| Crystal | Symmetry | Case | Functional | Remark | Result |
|---|---|---|---|---|---|
| NaH<sub>2</sub>Cl | No. 63 | - | r²SCAN+rVV10 | - | layer exfoliation energy 7.4 meV/Å^2; energy cost per atom of exfoliating a layer 21 meV/atom; exfoliation energy without layer relaxation 10.8 meV/Å^2; single-layer ionisation potential 7.20 eV |
| n = 2 Ruddlesden–Popper Ti<sub>2</sub>Sr<sub>3</sub>O<sub>7</sub> | - | O-site Cl, Wyck. 4e, frac. coords [0, 0, 0.31] | r²SCAN with HSE06 band edges | - | donor level (+1/0) above E<sub>v</sub> 3.44 eV; donor level (+1/0) below E<sub>c</sub> 0.00 eV |
| β-VAgO<sub>3</sub> (100) | No. 8 | terminated by a half-occupied layer of Ag, with O and O beneath, from the bulk band edges | r2SCAN | - | VBM depth below vacuum 6.57 eV |
| sodalite-type Al<sub>6</sub>Ca<sub>4</sub>O<sub>12</sub>Te | - | neutral Ca monovacancy, in the calcium-rich limit | r2SCAN | - | formation enthalpy 8.28 eV |
| RbScO2 | R-3m | (10-11) surface, ending in half a plane of Rb over O | r2SCAN | - | Δz of surface Rb (positive away from the slab center) 1.12 Å |
| Al<sub>2</sub>MnTe<sub>4</sub> (103) | No. 121 | Te-terminated, with Al beneath | r²SCAN+rVV10 | - | surface energy 0.54 J m-2 |
| Ti<sub>2</sub>Tb<sub>2</sub>O<sub>5</sub>S<sub>2</sub> | No. 139 | O-site N, Wyckoff position 8g (0, 0.5, 0.1) | r²SCAN with HSE06 band edges | further charges may be stable; 4f levels left out | acceptor level (0/−1) above E<sub>v</sub> 0.10 eV; acceptor level (0/−1) below E<sub>c</sub> 1.80 eV |
| As2Se3 | C2/m | Br on Se's site, site 4i at 0.47 0 0.71, in the growth that favours it most | r²SCAN+rVV10 with HSE06 band edges | - | formation energy (charge +1, Fermi level at VBM) 0.20 eV; formation energy (charge -1, Fermi level at VBM) 1.78 eV |
| monoclinic HfO<sub>2</sub> | No. 14 | pair made of Hf-site Ca and Hf-site Si | HSE06 | some electrons of Ca_Hf–Si_Hf(-4) may be the host's own; Ca_Hf–Si_Hf(-4) may not be converged; shallow levels aren't counted | most negative stable charge state -4 e |
| Bi<sub>2</sub>MoTi<sub>5</sub> | No. 139 | interchange of one Mo atom and one Ti atom, charge: 0 | r2SCAN | - | ΔE for site exchange of a nearby atom pair -0.14 eV |
| Cd2SiAs4 | Pnma | interstitial H, in the growth that favours it most | r²SCAN with HSE06 band edges | - | formation energy with the Fermi level at midgap 1.39 eV |
| anti-bixbyite Mg<sub>3</sub>N<sub>2</sub> | - | H at an interstitial site | HSE06 | - | transition level (+1/−1) above E<sub>v</sub> 2.54 eV; transition level (+1/−1) below E<sub>c</sub> 0.21 eV |
| HgCu<sub>2</sub>O<sub>4</sub> | No. 88 | O-site C | r²SCAN with HSE06 band edges | further charges may be stable | number of unpaired spins in charge state +2 0.00; number of unpaired spins in charge state +1 1 |
| 4H-SiC | P63mc | Ge on Si's site next to Ge on Si's site | HSE06 | - | association energy (positive if bound) for (Ge<sub>Si</sub>–Ge<sub>Si</sub>)<sup>×</sup> formed from Ge<sub>Si</sub><sup>×</sup> + Ge<sub>Si</sub><sup>×</sup> -0.03 eV |
| SrCuScSe2S | Cmcm | interstitial H, in the growth that favours it most | r²SCAN with HSE06 band edges | - | formation energy (charge +1, Fermi level at VBM) 1.26 eV; formation energy (charge 0, Fermi level at VBM) 2.51 eV; formation energy (charge -1, Fermi level at VBM) 3.52 eV |
| Al<sub>8</sub>Cr<sub>4</sub>Lu (110) | No. 139 | terminated by 2 Al, with 2 Al and LuCr<sub>2</sub> beneath | r2SCAN | - | work function Φ 4.60 eV |